Simulation summary

- alpha-quartz GeO2 (space group P3121), P on Ge's site next to a vacancy of O, charge -1, C1 symmetry: RPBE at r²SCAN's lattice d_min(P–O) at the defect 1.498 Å